Relaxed structures from a DFT study of the reaction AsH2* → AsH* + H* (decomposition of an adsorbed fragment; the group's H moves to a surface P atom that is three or more bonds from its site, and its As atom bonds to a surface P atom that is three or more bonds from its site) at two bonded surface atoms (Ga-AsH2 and P-H) on otherwise clean GaP(110)

They can include metastable forms, forms that only their symmetry keeps from distorting, and reference structures, such as a clean host or a free molecule. Many lattices were held, and may come from another functional. Learned potentials proposed many of the starting structures, and made any amorphous part.

A slab (1 As, 30 Ga, 15 H and 30 P atoms), relaxed in r2SCAN+rVV10 with the first 24 atoms held:
76
Lattice="11.5332 0 0 0 10.8736 0 0 0 25" pbc="T T F"
H 1.922 3.625 6
H 5.767 3.625 6
H 9.611 3.625 6
H 1.922 9.062 6
H 5.767 9.062 6
H 9.611 9.062 6
H 0 0.534 6.114
H 3.844 0.534 6.114
H 7.689 0.534 6.114
H 0 5.97 6.114
H 3.844 5.97 6.114
H 7.689 5.97 6.114
P 0 1.359 7.282
P 3.844 1.359 7.282
P 7.689 1.359 7.282
Ga 1.922 2.718 7.282
Ga 5.767 2.718 7.282
Ga 9.611 2.718 7.282
P 0 6.796 7.282
P 3.844 6.796 7.282
P 7.689 6.796 7.282
Ga 1.922 8.155 7.282
Ga 5.767 8.155 7.282
Ga 9.611 8.155 7.282
P 1.925 4.019 9.211
P 5.768 4.006 9.229
P 9.61 4.012 9.217
Ga 3.854 5.373 9.179
Ga 7.685 5.37 9.177
Ga 11.53 5.371 9.174
P 1.923 9.448 9.217
P 5.769 9.447 9.219
P 9.609 9.452 9.214
Ga 0 10.807 9.178
Ga 3.847 10.806 9.167
Ga 7.687 10.813 9.18
P -0.001 1.282 11.12
P 3.852 1.293 11.093
P 7.689 1.281 11.121
Ga 1.918 2.646 11.1
Ga 9.606 2.65 11.12
P 3.85 6.706 11.13
P 7.695 6.707 11.123
P 11.525 6.715 11.113
Ga 1.923 8.068 11.107
Ga 5.776 8.075 11.115
Ga 9.608 8.089 11.112
Ga 5.782 2.66 11.155
P 1.921 4.05 13.012
P 1.918 9.454 13.027
P 5.793 9.46 13.041
P 9.598 9.482 13.028
Ga 3.857 10.769 12.992
Ga 7.684 0.006 13.131
P 5.777 3.975 13.097
P 9.604 4.009 13.057
Ga 3.894 5.372 13.117
Ga 7.669 5.372 13.106
Ga 11.513 5.389 13.091
Ga 11.53 10.817 13.092
Ga 1.776 2.335 14.529
Ga 1.926 7.694 14.53
Ga 9.614 7.727 14.53
Ga 9.578 2.257 14.594
Ga 5.784 7.704 14.56
P 3.876 1.368 14.841
Ga 5.915 2.687 15.093
P 11.531 6.58 15.14
P 7.682 1.128 15.189
P 11.51 1.108 15.179
P 3.851 6.586 15.159
P 7.71 6.582 15.152
H 3.703 0.5 15.946
H 4.164 3.789 17.148
As 5.68 3.913 17.192
H 5.791 2.579 17.93

A slab (1 As, 30 Ga, 15 H and 30 P atoms), relaxed in r2SCAN+rVV10 with the first 24 atoms held:
76
Lattice="11.5332 0 0 0 10.8736 0 0 0 25" pbc="T T F"
H 1.922 3.625 6
H 5.767 3.625 6
H 9.611 3.625 6
H 1.922 9.062 6
H 5.767 9.062 6
H 9.611 9.062 6
H 0 0.534 6.114
H 3.844 0.534 6.114
H 7.689 0.534 6.114
H 0 5.97 6.114
H 3.844 5.97 6.114
H 7.689 5.97 6.114
P 0 1.359 7.282
P 3.844 1.359 7.282
P 7.689 1.359 7.282
Ga 1.922 2.718 7.282
Ga 5.767 2.718 7.282
Ga 9.611 2.718 7.282
P 0 6.796 7.282
P 3.844 6.796 7.282
P 7.689 6.796 7.282
Ga 1.922 8.155 7.282
Ga 5.767 8.155 7.282
Ga 9.611 8.155 7.282
P 1.925 4.018 9.213
P 5.768 4.005 9.228
P 9.61 4.011 9.217
Ga 3.853 5.373 9.179
Ga 7.686 5.371 9.178
Ga 11.531 5.37 9.175
P 1.924 9.447 9.217
P 5.769 9.447 9.219
P 9.61 9.452 9.214
Ga 0 10.808 9.179
Ga 3.848 10.805 9.168
Ga 7.688 10.813 9.181
P 0.001 1.284 11.121
P 3.855 1.292 11.095
P 7.69 1.281 11.122
Ga 1.922 2.645 11.104
Ga 9.608 2.649 11.119
P 3.849 6.706 11.131
P 7.695 6.706 11.124
P 11.525 6.712 11.114
Ga 1.921 8.067 11.107
Ga 5.775 8.074 11.116
Ga 9.608 8.088 11.112
Ga 5.784 2.661 11.155
P 1.925 4.045 13.019
P 1.916 9.454 13.027
P 5.794 9.458 13.044
P 9.599 9.482 13.027
Ga 3.857 10.765 12.991
Ga 7.684 0.005 13.133
P 5.779 3.973 13.096
P 9.606 4.009 13.056
Ga 3.895 5.371 13.118
Ga 7.671 5.372 13.108
Ga 11.517 5.385 13.092
Ga 11.53 10.822 13.094
Ga 1.925 7.695 14.529
Ga 9.616 7.727 14.532
Ga 1.781 2.338 14.551
Ga 9.581 2.262 14.594
Ga 5.784 7.704 14.565
P 3.878 1.36 14.843
Ga 5.911 2.684 15.094
P -0.001 6.579 15.141
P 7.684 1.133 15.189
P 11.51 1.111 15.184
P 3.849 6.586 15.159
P 7.712 6.583 15.155
H 3.709 0.49 15.947
H 4.116 3.711 17.148
As 5.619 3.954 17.165
H 5.851 2.667 17.956

A slab (1 As, 30 Ga, 15 H and 30 P atoms), relaxed in r2SCAN+rVV10 with the first 24 atoms held:
76
Lattice="11.5332 0 0 0 10.8736 0 0 0 25" pbc="T T F"
H 1.922 3.625 6
H 5.767 3.625 6
H 9.611 3.625 6
H 1.922 9.062 6
H 5.767 9.062 6
H 9.611 9.062 6
H 0 0.534 6.114
H 3.844 0.534 6.114
H 7.689 0.534 6.114
H 0 5.97 6.114
H 3.844 5.97 6.114
H 7.689 5.97 6.114
P 0 1.359 7.282
P 3.844 1.359 7.282
P 7.689 1.359 7.282
Ga 1.922 2.718 7.282
Ga 5.767 2.718 7.282
Ga 9.611 2.718 7.282
P 0 6.796 7.282
P 3.844 6.796 7.282
P 7.689 6.796 7.282
Ga 1.922 8.155 7.282
Ga 5.767 8.155 7.282
Ga 9.611 8.155 7.282
P 1.93 4.021 9.211
P 5.769 4.005 9.216
P 9.608 4.014 9.221
Ga 3.855 5.367 9.158
Ga 7.687 5.375 9.185
Ga 11.529 5.374 9.182
P 1.916 9.449 9.215
P 5.771 9.447 9.223
P 9.609 9.443 9.223
Ga 3.843 10.798 9.17
Ga 7.694 10.81 9.18
Ga 11.525 10.808 9.177
P 3.849 1.256 11.116
P 7.689 1.268 11.125
P 11.532 1.306 11.102
Ga 1.925 2.635 11.094
Ga 5.773 2.626 11.11
Ga 9.597 2.654 11.126
P 3.84 6.727 11.094
P 7.699 6.71 11.146
P 11.51 6.722 11.13
Ga 1.903 8.077 11.107
Ga 5.782 8.07 11.117
Ga 9.601 8.126 11.161
P 5.754 3.931 13.025
P 1.892 4.023 13.013
Ga 3.869 5.291 12.966
P 1.897 9.506 13.015
Ga 7.72 0.007 13.15
Ga 11.51 0.023 13.089
P 9.593 3.995 13.078
Ga 7.638 5.337 13.1
Ga 11.496 5.386 13.102
P 5.824 9.423 13.073
P 9.631 9.501 13.089
Ga 3.888 10.779 13.068
Ga 9.453 7.572 14.436
Ga 1.645 7.799 14.52
Ga 9.582 2.247 14.633
Ga 1.807 2.33 14.569
Ga 5.914 7.678 14.591
P 3.749 6.799 14.84
P 3.926 1.418 14.904
Ga 5.991 2.792 15.103
P 7.668 1.137 15.203
P 11.531 1.125 15.208
P 11.446 6.533 15.193
P 7.574 6.29 15.302
H 3.686 5.92 15.949
H 3.732 0.548 16.006
As 5.882 4.548 16.734
H 7.144 4.049 17.427

A slab (1 As, 30 Ga, 15 H and 30 P atoms), relaxed in r2SCAN+rVV10 with the first 24 atoms held:
76
Lattice="11.5332 0 0 0 10.8736 0 0 0 25" pbc="T T F"
H 1.922 3.625 6
H 5.767 3.625 6
H 9.611 3.625 6
H 1.922 9.062 6
H 5.767 9.062 6
H 9.611 9.062 6
H 0 0.534 6.114
H 3.844 0.534 6.114
H 7.689 0.534 6.114
H 0 5.97 6.114
H 3.844 5.97 6.114
H 7.689 5.97 6.114
P 0 1.359 7.282
P 3.844 1.359 7.282
P 7.689 1.359 7.282
Ga 1.922 2.718 7.282
Ga 5.767 2.718 7.282
Ga 9.611 2.718 7.282
P 0 6.796 7.282
P 3.844 6.796 7.282
P 7.689 6.796 7.282
Ga 1.922 8.155 7.282
Ga 5.767 8.155 7.282
Ga 9.611 8.155 7.282
P 1.921 4.013 9.209
P 5.767 4.004 9.229
P 9.611 4.01 9.216
Ga 0.001 5.371 9.175
Ga 3.845 5.369 9.178
Ga 7.686 5.364 9.163
P 1.926 9.444 9.225
P 5.765 9.451 9.216
P 9.616 9.451 9.218
Ga 0.006 10.807 9.186
Ga 3.843 10.804 9.17
Ga 7.691 10.802 9.165
P 3.841 1.283 11.105
P 7.695 1.264 11.108
Ga 1.915 2.641 11.107
Ga 5.769 2.624 11.135
Ga 9.626 2.622 11.109
P 0.015 6.724 11.115
P 3.841 6.702 11.133
P 7.698 6.74 11.087
Ga 1.934 8.091 11.145
Ga 5.75 8.072 11.108
Ga 9.634 8.083 11.12
P 0.007 1.258 11.152
P 1.927 4.013 13.014
P 5.788 3.969 13.05
P 9.642 4.009 13.009
Ga 7.679 5.334 12.966
P 5.728 9.449 13.046
Ga 7.689 10.757 13.02
Ga 3.828 0.006 13.082
Ga 0.013 5.404 13.085
Ga 3.877 5.359 13.105
P 9.621 9.412 13.083
P 1.919 9.466 13.091
Ga -0.001 10.864 13.186
Ga 1.869 2.251 14.487
Ga 1.875 7.642 14.506
Ga 5.584 7.677 14.508
Ga 9.801 2.321 14.559
Ga 9.658 7.674 14.632
P 7.731 1.355 14.849
P 4.014 1.514 14.934
P 7.582 6.589 15.008
Ga 6.006 2.99 15.216
P 3.764 6.517 15.201
P 11.53 6.495 15.197
P 0.059 1.144 15.301
H 7.875 0.52 15.983
H 3.832 0.632 16.03
As 7.18 4.804 16.555
H 5.857 5.459 16.921
